Within RPBE on r²SCAN+rVV10 geometries, individual Sc atom on a free-standing 1H-WSe2 membrane with a hole of one W atom and the six Se atoms bonded to it (remark: not checked against measurements; the empty opening is metastable; leaving the opening costs more) is found to have a through-sheet diffusion barrier from the deepest site of 0.50 eV.
Within r²SCAN+rVV10, Hf adatom on a free-standing GaS monolayer containing a single top-layer S vacancy (remark: not checked against measurements; assumes that the spin changes freely; leaving the opening costs more; a lower state that displaces an atom of the sheet isn't counted) is found to have a through-sheet diffusion barrier from the deepest site of 2.78 eV.
Within r²SCAN+rVV10, single Nb atom on freestanding monolayer 1H-MoSe2 with an O_Se substitutional defect in the upper face (remark: not checked against measurements; the highest hop lies on one face, not in the crossing; assumes that the spin changes freely; at its deepest site the atom has taken the place of one Mo, which it pushed off; a lower state that displaces an atom of the sheet isn't counted) is found to have a through-sheet diffusion barrier from the deepest site of 1.91 eV.
Re adatom on a free-standing GaS monolayer containing a single top-layer S vacancy was studied in rev-vdW-DF2 on r²SCAN+rVV10 geometries (remark: not checked against measurements; the top is a crossing of two electronic states; the highest hop lies on one face, not in the crossing; leaving the opening costs more), where its through-sheet diffusion barrier from the deepest site equals 5.87 eV.